DFT results

Task: estimate the HISS result for trigonal ordered Ba0.5Sr0.5CuSi [P-3m1] (keeping the BaCaCu2Si2 lattice).
Answer: D(E) averaged from about 0.2 eV below to about 0.2 eV above EF 0.609 states/eV per atom

Q: What does LAK give for orthorhombic Ti1 W1 [Amm2]?
A: The calculated bandgap is 0.00 eV.